| Formula | Symmetry | System | Functional | Remark | Result |
|---|---|---|---|---|---|
| rammelsbergite (NiAs2) | Pnnm | - | LDA | - | E<sub>f</sub> -0.32 eV/atom |
| HfZrN | Pmn2<sub>1</sub> | - | PBEsol | - | E<sub>f</sub> -1.37 eV/atom |
| AlBN<sub>2</sub> | Pm | carbon-for-nitrogen substitution (CN) (4-fold site), sublattice concentration 1/16 | MS2 | - | net spin magnetic moment per cell 1 μ_B; largest local magnetic moment (spin contribution) 0.317 μ_B |
| Si<sub>3</sub>GeO<sub>8</sub> | C2 | boron-for-silicon substitution (BSi) (site 1 of 2), sublattice concentration 1/12 | PBEsol | - | substitution energy E<sub>sub</sub> 4.07 eV |
| (010) Mg<sub>5</sub>S<sub>3</sub>Se<sub>2</sub> surface | Cm | film 4.1 angstroms in thickness | HSE06 | - | ionization energy 7.27 eV |
| Pb<sub>8</sub>SeS<sub>3</sub>Te<sub>4</sub> | R-3m | - | PW91 | - | reciprocal of the direction-averaged inverse hole effective mass 0.109 m0 |
| Cu2TlSe2 | I4/mmm | (100) surface, 7.6 Å film | PBE | doubtful: it includes the strain energy of another functional's geometry | E<sub>surf</sub> 0.32 J m-2 |
| GaAl2NP2 | I-4m2 | (100) surface, 7.3 Å film | PBE | - | ionization energy 4.98 eV |